In4B2AsP5 (Cm) was studied in r2SCAN (remark: doubtful: it includes the strain energy of another functional's geometry), where its E_mix (ref. In2BAs3 and In2BP3, both Imm2) equals -15.05 meV atom⁻¹. Within r2SCAN, In4B2As5P (P1) (remark: doubtful: it includes the strain energy of another functional's geometry) is found to have an E_mix (ref. In2BAs3 and In2BP3, both Imm2) of -5.761 meV atom⁻¹.